r2SCAN meta-GGA predicts that Ru occupying an Al site at the coincidence-site-lattice Σ9 (221)[11̄0] symmetric tilt boundary in CsCl-type RuAl (substituting for Al 1.7 Å from the boundary plane, one antisite atom per 0.80 nm²) (remark: not checked against measurements) has a bulk-to-segregation-site energy difference for the solute, substitutional in bulk RuAl as reference (negative = exothermic segregation) of -0.12 eV.